We ran r2SCAN+rVV10 on FrCrP2S7 [C2, monoclinic] and found that its P-site Vzz is 3.05 ×10²¹ V/m² and its asymmetry parameter of the electric field gradient at P is 0.29.
We ran r2SCAN+rVV10 on HgC12N6H8Br2 [P-1] and found that its Br-site Vzz is 40.4 ×10²¹ V/m², its asymmetry parameter of the electric field gradient at Br is 0.09, its absolute value of the nuclear quadrupole coupling constant of bromine is 302 MHz and its position of the highest-frequency peak in the bromine NQR spectrum is 151 MHz.
When Ta3WMn8 [P1] is calculated with r2SCAN meta-GGA, the W-site Vzz is -5.63 ×10²¹ V/m² and the asymmetry parameter of the electric field gradient at W is 0.57.
When GdY2Rh2PdTl3 [Amm2, orthorhombic] is calculated with r2SCAN meta-GGA, the Rh-site Vzz is 10.6 ×10²¹ V/m², the asymmetry parameter of the electric field gradient at Rh is 0.36, the Pd-site Vzz is 3.04 ×10²¹ V/m², the asymmetry parameter of the electric field gradient at Pd is 0.45, the absolute value of the nuclear quadrupole coupling constant of palladium is 48.5 MHz and the position of the highest-frequency peak in the palladium NQR spectrum is 14.0 MHz.
We ran r2SCAN meta-GGA on CaYNi2P2 [P-3m1, trigonal] and found that its Ni-site Vzz is 4.14 ×10²¹ V/m², its asymmetry parameter of the electric field gradient at Ni is 0.00, its absolute value of the nuclear quadrupole coupling constant of nickel is 16.2 MHz, its position of the highest-frequency peak in the nickel NQR spectrum is 8.11 MHz, its P-site Vzz is -0.11 ×10²¹ V/m² and its asymmetry parameter of the electric field gradient at P is 0.00.
We ran r2SCAN+rVV10 on C15H10CsNO4 [P2_1, monoclinic] and found that its Cs-site Vzz is 3.85 ×10²¹ V/m², its asymmetry parameter of the electric field gradient at Cs is 0.37, its absolute value of the nuclear quadrupole coupling constant of cesium is 0.319 MHz, its position of the highest-frequency peak in the cesium NQR spectrum is 0.067 MHz, its N-site Vzz is -6.69 ×10²¹ V/m² and its asymmetry parameter of the electric field gradient at N is 0.05.
We ran r2SCAN+rVV10 on AgPb2PaS5 [Cmc2_1, orthorhombic] and found that its Ag-site Vzz is -9.46 ×10²¹ V/m², its asymmetry parameter of the electric field gradient at Ag is 0.78, its Pa-site Vzz is 24.8 ×10²¹ V/m² and its asymmetry parameter of the electric field gradient at Pa is 0.38.
When Ag9In2Bi [P4/mmm, tetragonal] is calculated with r2SCAN meta-GGA, the In-site Vzz is -1.80 ×10²¹ V/m², the asymmetry parameter of the electric field gradient at In is 0.00, the absolute value of the nuclear quadrupole coupling constant of indium is 33.6 MHz, the position of the highest-frequency peak in the indium NQR spectrum is 5.59 MHz, the Bi-site Vzz is 14.2 ×10²¹ V/m² and the asymmetry parameter of the electric field gradient at Bi is 0.00.
When La2Ni4Ge3As [P4mm, tetragonal] is calculated with r2SCAN meta-GGA, the As-site Vzz is 12.3 ×10²¹ V/m², the asymmetry parameter of the electric field gradient at As is 0.00, the absolute value of the nuclear quadrupole coupling constant of arsenic is 92.4 MHz and the position of the highest-frequency peak in the arsenic NQR spectrum is 46.2 MHz.
When Pd5AlSi [P4/mmm] is calculated with r2SCAN meta-GGA, the Al-site Vzz is -0.36 ×10²¹ V/m², the asymmetry parameter of the electric field gradient at Al is 0.00, the absolute value of the nuclear quadrupole coupling constant of aluminum is 1.27 MHz, the position of the highest-frequency peak in the aluminum NQR spectrum is 0.381 MHz, the Si-site Vzz is -0.21 ×10²¹ V/m² and the asymmetry parameter of the electric field gradient at Si is 0.00.
We ran r2SCAN+rVV10 on C9H16B9CoP2 [P-1, triclinic] and found that its Co-site Vzz is 12.5 ×10²¹ V/m², its asymmetry parameter of the electric field gradient at Co is 0.36, its absolute value of the nuclear quadrupole coupling constant of cobalt is 127 MHz and its position of the highest-frequency peak in the cobalt NQR spectrum is 26.8 MHz.
When C28H29ClCuN3O4 [P1] is calculated with r2SCAN+rVV10, the Cu-site Vzz is -6.17 ×10²¹ V/m², the asymmetry parameter of the electric field gradient at Cu is 0.35, the absolute value of the nuclear quadrupole coupling constant of copper is 32.8 MHz, the position of the highest-frequency peak in the copper NQR spectrum is 16.7 MHz, the Cl-site Vzz is -0.24 ×10²¹ V/m² and the asymmetry parameter of the electric field gradient at Cl is 0.88.
We ran r2SCAN+rVV10 on C10H12N4O [P2/c] and found that its O-site Vzz is -12.2 ×10²¹ V/m², its asymmetry parameter of the electric field gradient at O is 0.87, its absolute value of the nuclear quadrupole coupling constant of oxygen is 7.55 MHz and its position of the highest-frequency peak in the oxygen NQR spectrum is 2.04 MHz.
We ran r2SCAN meta-GGA on Y2PdPt3Ga4 [P-4m2, tetragonal] and found that its Y-site Vzz is 5.34 ×10²¹ V/m², its asymmetry parameter of the electric field gradient at Y is 0.03, its Pd-site Vzz is 3.30 ×10²¹ V/m², its asymmetry parameter of the electric field gradient at Pd is 0.00, its absolute value of the nuclear quadrupole coupling constant of palladium is 52.6 MHz and its position of the highest-frequency peak in the palladium NQR spectrum is 15.8 MHz.
We ran r2SCAN meta-GGA on Ti2Ta3Ru [P6_3/mmc, hexagonal] and found that its Ti-site Vzz is -3.33 ×10²¹ V/m², its asymmetry parameter of the electric field gradient at Ti is 0.00, its absolute value of the nuclear quadrupole coupling constant of titanium is 19.9 MHz, its position of the highest-frequency peak in the titanium NQR spectrum is 4.27 MHz, its Ta-site Vzz is -8.42 ×10²¹ V/m² and its asymmetry parameter of the electric field gradient at Ta is 0.04.
When La6CO2N2 [C2/m, monoclinic] is calculated with r2SCAN meta-GGA, the C-site Vzz is 0.31 ×10²¹ V/m², the asymmetry parameter of the electric field gradient at C is 0.48, the O-site Vzz is -0.36 ×10²¹ V/m², the asymmetry parameter of the electric field gradient at O is 0.25, the absolute value of the nuclear quadrupole coupling constant of oxygen is 0.221 MHz and the position of the highest-frequency peak in the oxygen NQR spectrum is 0.066 MHz.